{"formula": "m-HfO2", "case": "Nb(Hf)-Sc(Hf) associate, lowest-energy structure taken separately for each charge", "xc": "HSEsol", "remark": "the supercell may bias an open shell's anisotropy; not checked against measurements", "slope of the formation energy with tensile biaxial strain in the (001) plane (charge +1, Fermi level at the valence band top) [meV/%]": 70, "slope of the formation energy with tensile strain under uniaxial stress along [100] (charge +1, Fermi level at the valence band top) [meV/%]": 28}
{"formula": "zinc-blende AlAs", "case": "C(As)-Te(As) associate, charge 0, Cs symmetry, local vibrational mode: the 5th highest of 13 found about its light atoms, mostly of atoms other than the defect's C, in a phonon gap", "xc": "r²SCAN", "remark": "further local modes may be missing", "share of the mode's kinetic energy (on an Al 2.00 Å from the defect's C)": 0.29, "share of the mode's kinetic energy (on a nearby Al)": 0.07, "share of the mode's kinetic energy (on an Al 2.03 Å from the defect's C, the higher in share of 2 such)": 0.06, "share of the mode's kinetic energy (on an Al 2.03 Å from the defect's C, the lower in share of 2 such)": 0.06}
{"formula": "V_Si near the HfO2/Si(001) interface", "case": "1.6 Å into the Si from interface 2, the lower (001) face of Si against HfO2, at a site bonded to 4 Si", "xc": "HSE", "remark": "one site in one model; the defect moves or rebonds away from this site; includes a wider rearrangement of the stack; not converged with the cell's size; a charge may be bound only by the small cell; this method missed its lab check", "transition level above valence band of Si (+1/-1) [eV]": 0.89, "transition level below conduction band of Si (+1/-1) [eV]": 0.23, "transition level above valence band of amorphous HfO2 (+1/-1) [eV]": 3.74, "transition level below conduction band of amorphous HfO2 (+1/-1) [eV]": 1.81}
{"formula": "Hf substituting for Al near the a-HfO2/a-Al2O3 interface", "case": "1.1 Å into the amorphous Al2O3 from interface 1, at a site bonded to 5 O, Fermi level at the VBM of amorphous HfO2, against hcp Hf and fcc Al", "xc": "HISS", "remark": "one site in one model; a hybrid's energy for a metal is a doubtful reference; not checked against measurements", "formation energy (charge +1) [eV]": -5.11, "formation energy (charge 0) [eV]": 0.70}
{"formula": "Zn-Zr co-doped wurtzite Al0.75Sc0.25N with 2.08% Zn and 2.08% Zr on the cation sites", "case": "σ = 0, Al34Sc12ZrZnN48 SQS (one configuration), homogeneous P reversal, wurtzite → h-BN-like → inverted wurtzite", "xc": "HSE06 on r²SCAN+rVV10 geometries", "calculated band gap (at the transition state) [eV]": 3.12}
{"formula": "a bilayer of PtSSe (Se-Pt-S from the bottom) on PtSSe (S-Pt-Se from the bottom) midway between AbC AcB and AbC BaC stacking", "case": "sites lettered from the bottom, anions in capitals", "xc": "rev-vdW-DF2", "remark": "not checked against measurements; sensitive to the choice of valence shells", "energy relative to AbC AcB stacking [meV per unit cell]": 24.67, "interlayer spacing between the facing atomic planes [Å]": 3.094}
{"formula": "amorphous In-Ga-Zn-O (In:Ga:Zn = 5:1:6)", "case": "Zn atom (bonded to 5 O; to 4 O without the defect; 3.78 Å from the defect) at interstitial H (charge -1; as a hydroxyl; nearest metals Zn at 2.3 Å, Zn at 2.6 Å, In at 2.7 Å, In at 2.9 Å and In at 2.9 Å)", "xc": "r²SCAN", "remark": "such values missed their lab check; a learned potential made the glass; it may ionize in a larger cell; metals trap two of the electrons, and in HSE06 such forms are almost never as stable as charge +1; includes a lasting rearrangement of the glass; the sign means little, as η is near 1", "quadrupole coupling C_Q of ⁶⁷Zn [MHz]": 18.4, "field-gradient asymmetry η": 0.91}
{"formula": "La2O3", "sg": "P-3m1", "case": "A-type phase, stretched along [2-1-10] under uniaxial stress", "xc": "r²SCAN", "remark": "past the first instability in r2SCAN", "shortest La-O distance (among the unstrained crystal's neighbours, at the highest stress) [Å]": 2.29, "longest La-O distance (among the unstrained crystal's neighbours, at the highest stress) [Å]": 3.20}
{"formula": "reaction RuCl2(CO)3* → RuCl2(CO)2* + CO* on Ru/Si-terminated CsCl-type RuSi(110) precovered with 16.5 Ru per nm²", "case": "periodic surface cell of 0.97 square nanometres", "xc": "optB88-vdW//rev-vdW-DF2", "remark": "the same calculation in rev-vdW-DF2 missed its lab check on clean surfaces' barriers; the surface itself rearranges; the program warned about an electronic state", "energy of the transition state relative to the gas-phase reactant [eV]": -5.48, "energy of the transition state less that on the clean surface, both relative to the gas [eV]": -2.82}
{"formula": "the aqueous cleavage of the Si-N bond of SiF3-NHCH3 (a cluster model of SiCN) by acid hydrolysis with H3O⁺", "case": "3 further explicit waters, etchant at 1 mol/L, associative path", "xc": "ωB97M-V/C-PCM//B3LYP-D4", "remark": "this method missed its lab check; probably too high, as the hydronium must stay beside the bond", "Gibbs energy of the reactant complex relative to the separated reactants (25 °C) [kJ/mol]": 44.9, "Gibbs energy of the first transition state relative to the separated reactants (Si-O forms, 25 °C) [kJ/mol]": 38.0, "Gibbs energy of the first intermediate relative to the separated reactants (adduct, 25 °C) [kJ/mol]": -21.4, "Gibbs energy of the second transition state relative to the separated reactants (H transfer, 25 °C) [kJ/mol]": -19.5, "Gibbs energy of the second intermediate relative to the separated reactants (adduct, 25 °C) [kJ/mol]": -24.9, "Gibbs energy of the third transition state relative to the separated reactants (Si-N breaks and H transfer, 25 °C) [kJ/mol]": 24.9}
{"formula": "initially bare Si(111), with adatoms and rest atoms (2×2), after adsorbing 19.5 F per nm²", "case": "reaction HF(g) → F(surface) + 1/2 H2(g), 1.53 nm² cell", "xc": "rev-vdW-DF2//r²SCAN+rVV10", "remark": "r2SCAN+rVV10 missed its lab check on metals; a rebuilt layer, which a real surface needn't reach", "mean reaction energy (from zero up to this coverage) [eV]": -1.45}
{"formula": "bare Rh(111) surface", "case": "ordered monolayer of the amine C12H27N (R-NH2 → RNH2*, R = dodecyl), packing density 4.6 molecules/nm², 2 per supercell", "xc": "optB88-vdW on rev-vdW-DF2 geometries", "remark": "this kind of calculation missed its lab check; such changes were mostly too negative; noisy by about 0.05 eV", "change in work function on coating [eV]": -3.14}